First-principles data

Sb substituting for P in AgCu2PS4 (Pmn21) (1 in 4) was studied in r²SCAN+D3(BJ), where its substitution energy E_sub equals 0.9 eV.

A Mg dopant on a Sn site in rock-salt SnTe (1 out of 16) was studied in SevenNet-l3i5 (machine-learned potential), where its substitution energy E_sub equals -0.8 eV.

Within GGA-PBEsol, a Sc dopant on a Ta site in monoclinic LaTaO4 (1 out of 4) is found to have a substitution energy E_sub of 4.0 eV.

Within r²SCAN+SOC, a Ga dopant on an As site in tetragonal La2Ir4AsP3 (P-4m2) (1 out of 4) (remark: doubtful: it includes the strain energy of another functional's geometry) is found to have a substitution energy E_sub of 0.1 eV.

Within HSE, a Ga dopant on a Sn site (site 3 of 3) in orthorhombic MgLa2Pt3Sn4 (C222) (1 out of 12) (remark: doubtful: it includes the strain energy of another functional's geometry) is found to have a substitution energy E_sub of 0.1 eV.

A Pb dopant on an In site (site 6 of 6) in trigonal In6Te2Se3S (P3m1) (1 out of 18) was studied in PBEsol+D3 (remark: doubtful: it includes the strain energy of another functional's geometry), where its substitution energy E_sub equals 1.1 eV.

Within SevenNet-l3i5 (machine-learned potential), Lu substituting for La in La2Zn3Ga4Sn (C222) (1 in 6) is found to have a substitution energy E_sub of 1.0 eV.

La substituting for Zr in Sr2ZrPbO6 (P21/c) (1 in 4) was studied in MACE-MPA-0 (machine-learned potential), where its substitution energy E_sub equals 2.5 eV.

Within r²SCAN, a H dopant on an O site in cubic SnO2 (Pa-3) (1 out of 16) is found to have a substitution energy E_sub of 4.7 eV.

A Mo dopant on a Zr site in trigonal Sc2ZrN3 (P-3m1) (1 out of 4) was studied in r²SCAN, where its substitution energy E_sub equals 3.2 eV.

Within r²SCAN+SOC, Pt substituting for Hg in HgTe (P3221) (1 in 12) (remark: doubtful: it includes the strain energy of another functional's geometry) is found to have a substitution energy E_sub of 0.7 eV.

An In dopant on a Pt site in α-Pt2Si (1 out of 16) was studied in r²SCAN, where its substitution energy E_sub equals 2.6 eV.

Te substituting for Cl in Ba3SiCl2 (Immm) (1 in 10) was studied in BEEF-vdW (remark: doubtful: it includes the strain energy of another functional's geometry), where its substitution energy E_sub equals 1.0 eV.

A Pt dopant on a Co site in cubic UCo (I213) (1 out of 16) was studied in LDA, where its substitution energy E_sub equals -0.2 eV.

Within GGA-PBEsol, P substituting for Ge (site 4 of 5) in SnGe5 (P63mc) (1 in 40) (remark: doubtful) is found to have a substitution energy E_sub of 0.4 eV.

A Si dopant on a Ga site in tetragonal Ga2Se5 (I4/m) (1 out of 8) was studied in r²SCAN+D3(BJ), where its substitution energy E_sub equals 1.6 eV.

A Lu dopant on an Y site (14-fold site) in tetragonal Mg3Y4Ir (P4/mmm) (1 out of 16) was studied in PET-OMAD-S (machine-learned potential), where its substitution energy E_sub equals 0.3 eV.

Within MACE-MPA-0 (machine-learned potential), In substituting for Pt (next to 5 Se and 1 Te) in Pt2Se3Te (C2/m) (1 in 12) (remark: doubtful: it includes the strain energy of another functional's geometry) is found to have a substitution energy E_sub of 0.0 eV.

Within GGA-PBEsol, a Ge dopant on a Rh site in L10 VRh (1 out of 16) is found to have a substitution energy E_sub of -0.3 eV.

A Fe dopant on a Co site in orthorhombic Zr2CoNiSb2 (Fdd2) (1 out of 4) was studied in r²SCAN, where its substitution energy E_sub equals 0.2 eV.

A Hf dopant on a Ti site (next to 3 Al, 12 Mn and 1 Ti) in trigonal Ti3Mn8Al (P3m1) (1 out of 9) was studied in r²SCAN, where its substitution energy E_sub equals 0.2 eV.

Co substituting for Ag in RbKAg2Te2 (P-3m1) (1 in 8) was studied in AM05 (remark: doubtful: it includes the strain energy of another functional's geometry), where its substitution energy E_sub equals 2.2 eV.

Within PET-OMat-S (machine-learned potential), As substituting for N (site 1 of 3) in Y2Sc3InN6 (C2) (1 in 18) is found to have a substitution energy E_sub of 3.5 eV.

A Ga dopant on a Si site in tetragonal Ca2GeSiN4 (I-4) (1 out of 4) was studied in HSE (remark: doubtful: it includes the strain energy of another functional's geometry), where its substitution energy E_sub equals 4.4 eV.

A Te dopant on an As site in rock-salt InAs (Fm-3m) (1 out of 16) was studied in GGA-PBEsol, where its substitution energy E_sub equals -0.4 eV.

P substituting for N in LaZrN2 (R-3m) (1 in 14) was studied in r²SCAN+rVV10, where its substitution energy E_sub equals 2.1 eV.

Zn substituting for Pd (5-fold site) in Ba2PtPd3Ga4 (C222) (1 in 9) was studied in HSE, where its substitution energy E_sub equals 1.2 eV.

Within rVV10, a Fe dopant on a Mn site in monoclinic Mn2GeBr6 (C2/m) (1 out of 8) (remark: doubtful: it relaxed to a cell whose proportions differ from the given one's by over 8%) is found to have a substitution energy E_sub of 1.1 eV.

An Al dopant on a Nb site in trigonal Nb2C (P-3m1) (1 out of 18) was studied in LDA (remark: doubtful: it includes the strain energy of another functional's geometry), where its substitution energy E_sub equals 1.1 eV.

Within GGA-PBEsol, Lu substituting for Y (3-fold site) in Y3InN2 (P63/mmc) (1 in 18) is found to have a substitution energy E_sub of -0.1 eV.

Within OFR2, an In dopant on a Zn site (6-fold site) in rhombohedral Nb6Zn7 (R-3m) (1 out of 28) (remark: doubtful: it includes the strain energy of another functional's geometry) is found to have a substitution energy E_sub of 0.4 eV.

A Pb dopant on a Ge site in tetragonal GeSe2 (I-42d) (1 out of 10) was studied in LDA (remark: doubtful: it includes the strain energy of another functional's geometry), where its substitution energy E_sub equals 0.8 eV.